crystal, symmetry, system, functional, lowest q = 0 optical phonon frequency ν_opt (minus sign if imaginary) [1/cm]
CrSi2, P6422, +2.4% uniaxial strain along [0001], PBEsol, 203.7
CsCl-type FeRh, -, -1.5% isotropic strain within the (001) plane, PBEsol, 202.1
FeCoSn2, P6/mmm, -, MACE-MPA-0 (machine-learned potential), 63.78
Co6FeNi7, P4/mmm, -, PET-OMat-S (machine-learned potential), 66.08
In3Al2P5, #44, -, MACE-MPA-0 (machine-learned potential), 62.73
LaScAl2O6, #123, -, SevenNet-0 (machine-learned potential), -262.7
Ga2PAs, #160, with the lattice vectors of In2PAs, SevenNet-l3i5 (machine-learned potential), 81.05
ReO3-type WO3, -, -, PET-OMat-S (machine-learned potential), 87.12
GaAlAs2, #156, -2% isotropic strain within the (0001) plane, PBEsol, 58.23
HgSiNBi, P3m1, -, optB88-vdW, 33.27
Cu2InAlO4, C2/m, -1% biaxial strain in the (001) plane, SevenNet-0 (machine-learned potential), 97.83
Hg2Zn2Se2TeS, #156, -, PBEsol, 19.54